Calculations on MnCu5Sb in P4/mmm with hybrid DFT (HSE06) yield a calculated energy gap of 0.0 eV.